Calculated properties

r2SCAN+rVV10 run on amorphous HfF4, ligand transfer F* + CCl4 → Cl* + CFCl3, which hands Cl to a top Hf atom (originally bonded to 6 F), 1.39 nm² cell (remark: one site of one small amorphous model) finished: d_Cl-Hf (new bond, product) = 2.32 Å